First-principles data

Task: estimate the r2SCANh result for Cs8Hf2Zr2Ti11GeO35Te (P1).
Answer: magnetic moment 0.00 μB/atom

Q: What does r2SCAN+rVV10 give for Hg₁₀TiGe₄Te₂₀ (I4̄)?
A: The bulk modulus is 32 GPa.

Q: What does GGA-PBEsol give for a (010) slab of CrB-type manganese monoboride?
A: The surface energy is 3.23 J/m2.

Q: What does r²SCAN give for BeAl2O4 (Imma)?
A: The shear modulus is 156 GPa and the Young's modulus is 379 GPa.
Experiment gives BeAl2O4 (chrysoberyl, Pnma) a shear modulus of 160 GPa (single crystal, 298 K, isotropic average). Experiment gives BeAl2O4 (Pnma) a Young's modulus of 446 GPa.

Q: What does LDA give for V₃WRe₅Al (I4/mmm)?
A: The formation energy is -0.26 eV/atom.

Q: What does G0W0@r2SCAN (with r2SCAN's spin-orbit coupling added) give for NaNbO₂ (P6₃/mmc)?
A: The calculated least direct gap by G0W0 with spin-orbit coupling is 2.39 eV and the calculated excess of the least direct gap over the band gap by G0W0 with spin-orbit coupling is 0.06 eV.

Task: estimate the an estimate of Ce³⁺'s light (r2SCAN+U ΔSCF and a learned potential's force constants) result for BaSi2O5 (Pnma).
Answer: estimated Stokes shift of Ce³⁺ 0.23 eV and estimated width of each of Ce³⁺'s two emission bands at 300 K 192 meV

Task: estimate the r2SCAN+U+rVV10 result for Tl3CuBr6 (P21/c).
Answer: formation energy -0.73 eV/atom

Q: What does r²SCAN give for a (012) slab of GdCd₅AlSn₅Sb₃As₉ (P1) (remark: may be polar)?
A: The surface energy is 0.57 J/m2.

Task: estimate the r2SCAN+U result for Ni₃Ge₃V₂O₁₂ (I2₁2₁2₁) (remark: the magnetic order is undecided).
Answer: largest atomic moment 1.69 μB, magnetisation 0.11 T and lead of parallel spins over the best other order -14 meV per magnetic atom

Q: What does HSE give for anhydrous zinc sulfate (Cmcm)?
A: The calculated least direct gap is 6.20 eV, the density is 3.93 g/cm³ and the energy above competing phases is 29 meV/atom.
Measurements on ZnSO4 (zinkosite, Pnma) find a density of 3.883 g/cm³ (298 K).

Task: estimate the r²SCAN result for Sc₂Os (I4/mcm).
Answer: formation energy -0.37 eV/atom

Task: estimate the r²SCAN result for Ba₃GeO₅ (P4/mmm).
Answer: magnetic moment 0.00 μB/atom

Task: estimate the a search for surface states (r2SCAN) result for MgBe₂Al₂N₄ (P3̄m1).
Answer: calculated part of the gap that surface states fill 0.19 eV, calculated reach of filled surface states into the gap 0.00 eV and calculated reach of empty surface states into the gap 0.19 eV

Q: What does r2SCAN+rVV10 give for BeW₂N₄ (R3̄m)?
A: The density is 10.61 g/cm³, the cohesive energy is 6.04 eV/atom and the states at Fermi level is 0.293 per eV per atom.

Q: What does r2SCAN+rVV10 give for NbPdTe₄ (P4/mcc)?
A: The shear modulus is 19 GPa and the Young's modulus is 53 GPa.

Task: estimate the r2SCAN+rVV10 result for NbPo₂ (C2/m).
Answer: volume 29.1 Å³/atom

Task: estimate the r²SCAN result for a (110) slab of Ag₁₅Ge₂P₁₅N₃₂ (P1) (remark: may be polar).
Answer: surface energy 1.55 J/m2

Task: estimate the r2SCAN+rVV10 result for K₂PbSnIBrCl₄ (P1̄).
Answer: bulk modulus 18 GPa

Task: estimate the r2SCAN+rVV10 result for Si₄C₄F (P3̄m1).
Answer: volume 10.7 Å³/atom

Q: What does r2SCAN+rVV10 give for NaLiIn₂Te₄ (R3̄m)?
A: The density is 5.65 g/cm³, the energy above competing phases is 60 meV/atom and the cohesive energy is 2.94 eV/atom.

Q: What does r²SCAN give for a (101̄1) slab of Ir₃S₈ (R3̄) (remark: on (10−11), next to Ir)?
A: The barrier to splitting gaseous CH4 in r2SCAN is 0.66 eV, the barrier to splitting adsorbed CH4 in r2SCAN is 0.77 eV, the transition-state energy for splitting CH4 in r2SCAN is 0.66 eV and the energy of CH4's fragments side by side in r2SCAN is -0.19 eV.

Task: estimate the r²SCAN result for Sr₃SnSeS₃ (R3m).
Answer: shear modulus 24 GPa and Young's modulus 61 GPa

Task: estimate the r²SCAN result for interstitial He in Pd6SiAs (Pmc21).
Answer: binding energy of one added He atom -2.44 eV, volume that one added He atom takes up 10.0 Å³ and change of the cell's net moment with one He atom added 0.00 μB

Task: estimate the r2SCAN+rVV10 result for Zn2TlSb2 (I4cm).
Answer: volume 25.8 Å³/atom

Q: What does r²SCAN give for Ba₃SnO₅ (P4/mmm)?
A: The bulk modulus is 100 GPa.

Task: estimate the vdW-DF-cx result for Cs₂La₂Te₃ (R3̄m).
Answer: density 4.81 g/cm³, energy above competing phases 73 meV/atom and states at Fermi level 0.50 per eV per atom

Task: estimate the r2SCAN+rVV10 result for the (20-3) surface of Cr3Nb5Se20 (Pm).
Answer: surface energy 0.27 J/m2

Task: estimate the HSE result for Ba₃V₂S₈ (C2/c).
Answer: calculated band gap 2.14 eV

Task: estimate the r2SCAN+rVV10, against HSE06's band edges result for the point defect Hᵢ in AgAsSe (Pnma).
Answer: formation energy of interstitial H⁺ at the valence-band top 1.53 eV

Q: What does r²SCAN give for the (010) surface of MgSi2O5 (Pbam)?
A: The surface energy is 0.29 J/m2.

Task: estimate the LDA result for Ni₃In₂Sb (P3m1).
Answer: formation energy -0.23 eV/atom